{"compound": "Ti3S", "space_group": "I-4", "method": "r²SCAN", "ε″ (interband, 3 eV)": 16, "ε″ (interband, 5 eV)": 8.1}
{"compound": "La2PdCu3Al4", "space_group": "P-4m2", "method": "r²SCAN", "ε″ (interband, 3 eV)": 7.2, "ε″ (interband, 5 eV)": 8.3}